Zinc on the silicon site (ZnSi) in 4H-silicon carbide (4H polytype, charge state 0, S = 1, hexagonal Si site, approximately Cs symmetry) was studied in HSE06, where its net spin on all the C atoms equals 1.76 electrons, its net spin on all the Si atoms equals 0.08 electrons and its net spin on all the Zn atoms equals 0.15 electrons.